DFT results

[AM05] Zr2HfTiO8 (Immm) (remark: doubtful: it includes the strain energy of another functional's geometry): energy of mixing from ZrTiO4 and ZrHfO4 in the Cmmm structure = 2.337 meV/atom